Calculations on GeSi [#25] with DFT-LDA yield a speed of sound (shear waves, polycrystal) of 3.899 km s⁻¹ and a θ_D from elastic constants of 467.9 K.
Calculations on Al5AsSb4 [#82] with GGA-PBEsol yield a speed of sound (shear waves, polycrystal) of 2.714 km s⁻¹ and a θ_D from elastic constants of 296.9 K.